orthorhombic molybdenum phosphide MoP2 (Cmc21, #36), Pd at the Mo position, substituted fraction x = 1/12 | r²SCAN | unit cell dimension a: 3.162 angstrom | length of lattice vector b: 11.24 angstrom | c-axis length: 5.019 angstrom | average nearest-neighbor distance at the 7-coordinate dopant site: 2.555 angstrom | ΔV/V (per-atom volumes): 0.742 %
tetragonal intermetallic Ni3Co4Ru (P4/mmm, #123) | PBEsol | unit cell dimension a: 3.502 angstrom | c-axis length: 6.989 angstrom | calculated density: 9.939 g/cm³ | mean distance to the closest neighbouring atom: 2.461 angstrom | average nearest-neighbor distance around Ru (CN = 12): 2.486 angstrom
trigonal intermetallic AuSnBi (P3m1, #156) | r²SCAN | unit cell dimension a: 4.282 angstrom | c-axis length: 5.121 angstrom
monoclinic As2S2Se (P21/c, #14) | HSE06+D3 | unit cell dimension a: 4.775 angstrom | length of lattice vector b: 9.506 angstrom | c-axis length: 11.74 angstrom | calculated density: 3.823 g/cm³ | mean distance to the closest neighbouring atom: 2.280 angstrom | interaxial angle β in the conventional cell: 107.3 degrees
tetragonal intermetallic HfNb2Ga2 (P4/mbm, #127) | r²SCAN | unit cell dimension a: 7.065 angstrom | c-axis length: 3.487 angstrom | calculated density: 9.610 g/cm³ | mean distance to the closest neighbouring atom: 2.617 angstrom | min. internuclear distance: 2.483 angstrom
triclinic intermetallic AgCu19 (P-1, #2), Ni at the Cu position (site 9 of 10), substituted fraction x = 1/38 | r²SCAN | unit cell dimension a: 4.408 angstrom | length of lattice vector b: 5.696 angstrom | c-axis length: 9.891 angstrom | average nearest-neighbor distance at the 12-coordinate dopant site: 2.518 angstrom | ΔV/V (per-atom volumes): -0.285 %
Ta3MnRu2, (110) film, about 9 Å thick | PBEsol | unit cell dimension a: 4.296 angstrom | length of lattice vector b: 9.721 angstrom | mean distance to the closest neighbouring atom: 2.583 angstrom | out-of-plane distance between the outermost atoms: 6.737 angstrom
CaPdZn2Ge (C2), Au substituting for Zn (5-fold site), 1 in 10 | r²SCAN (remark: doubtful: the cells may differ in a second way, such as a distortion that only some of them made, so their differences needn't come from the stated change) | unit cell dimension a: 6.012 angstrom | length of lattice vector b: 10.29 angstrom | c-axis length: 4.262 angstrom | average nearest-neighbor distance at the 5-coordinate dopant site: 2.693 angstrom | ΔV/V (per-atom volumes): 0.958 %
CdGePAs (Cc), Si substituting for P, 1 in 8 | r²SCAN | unit cell dimension a: 8.323 angstrom | length of lattice vector b: 8.288 angstrom | c-axis length: 6.915 angstrom | average nearest-neighbor distance at the 4-coordinate dopant site: 2.475 angstrom | ΔV/V (per-atom volumes): 0.477 %
tetragonal tungsten vanadium oxide WVO4 (P-421m, #113) | r²SCAN | unit cell dimension a: 4.712 angstrom | c-axis length: 5.591 angstrom
trigonal CaBiAsO6 (P312, #149) | r²SCAN | unit cell dimension a: 5.215 angstrom | c-axis length: 5.034 angstrom | calculated density: 5.883 g/cm³ | mean distance to the closest neighbouring atom: 1.942 angstrom | average nearest-neighbor distance around Ca (CN = 6): 2.405 angstrom
ScCo (Pm-3m), Hf substituting for Sc, 1 in 16 | r²SCAN | unit cell dimension a: 3.134 angstrom | average nearest-neighbor distance at the 8-coordinate dopant site: 2.685 angstrom | ΔV/V (per-atom volumes): 0.222 %
monoclinic NaPb2O6I (P21/c, #14), P at the O position (site 1 of 3), substituted fraction x = 1/24 | HSE06 | unit cell dimension a: 6.043 angstrom | length of lattice vector b: 5.736 angstrom | c-axis length: 10.35 angstrom | avg. dopant–NN distance: 2.425 angstrom | ΔV/V (per-atom volumes): 4.015 %
rhombohedral Cd7Se2Te5 (R3m, #160) | r²SCAN | unit cell dimension a: 4.554 angstrom | c-axis length: 78.00 angstrom
Cr2NiB2 (P4/mbm), C substituting for B, 1 in 16 | r²SCAN | unit cell dimension a: 5.364 angstrom | c-axis length: 2.978 angstrom | avg. dopant–NN distance: 1.687 angstrom | ΔV/V (per-atom volumes): -0.311 %
monoclinic intermetallic Sr2Pd3 (C2/c, #15), Ca at the Sr position, substituted fraction x = 1/12 | r²SCAN | unit cell dimension a: 5.582 angstrom | length of lattice vector b: 10.05 angstrom | c-axis length: 8.284 angstrom | average nearest-neighbor distance at the 15-coordinate dopant site: 3.396 angstrom | ΔV/V (per-atom volumes): -0.804 %
hexagonal hafnium silicide Hf5Si3 (P63/mcm, #193), Ca at the Hf position (15-fold site), substituted fraction x = 1/20 | r²SCAN | unit cell dimension a: 7.880 angstrom | c-axis length: 5.527 angstrom | average nearest-neighbor distance at the 15-coordinate dopant site: 3.244 angstrom | ΔV/V (per-atom volumes): 1.466 %
rhombohedral Ir8SeO15 (R3, #146) | r²SCAN | unit cell dimension a: 7.157 angstrom | c-axis length: 16.60 angstrom
rhombohedral titanium palladium nitride Ti2PdN (R-3m, #166) | r²SCAN | unit cell dimension a: 2.957 angstrom | c-axis length: 20.11 angstrom | calculated density: 7.072 g/cm³ | mean distance to the closest neighbouring atom: 2.245 angstrom | min. internuclear distance: 2.070 angstrom
Au8Cu4Bi (C2/m) | r²SCAN | unit cell dimension a: 10.51 angstrom | length of lattice vector b: 9.101 angstrom | c-axis length: 5.267 angstrom
GeSb2Te4 (R3m), Pt substituting for Ge, 1 in 4 | r2SCAN+rVV10 | unit cell dimension a: 4.180 angstrom | c-axis length: 42.44 angstrom | average nearest-neighbor distance at the 3-coordinate dopant site: 2.756 angstrom | ΔV/V (per-atom volumes): -3.009 %
orthorhombic CdHgSTe (I212121, #24), Ga at the Hg position, substituted fraction x = 1/8 | r²SCAN | unit cell dimension a: 6.239 angstrom | length of lattice vector b: 6.255 angstrom | c-axis length: 12.36 angstrom | average nearest-neighbor distance at the 4-coordinate dopant site: 2.508 angstrom | ΔV/V (per-atom volumes): -0.469 %
γ-Na2MoO4, Nb at the Mo position, substituted fraction x = 1/4 | r²SCAN | unit cell dimension a: 6.409 angstrom | length of lattice vector b: 10.39 angstrom | c-axis length: 12.68 angstrom | average nearest-neighbor distance at the 4-coordinate dopant site: 1.850 angstrom | ΔV/V (per-atom volumes): 1.045 %
Pd9Ag2Sn (P4/mmm) | r²SCAN | unit cell dimension a: 4.022 angstrom | c-axis length: 11.59 angstrom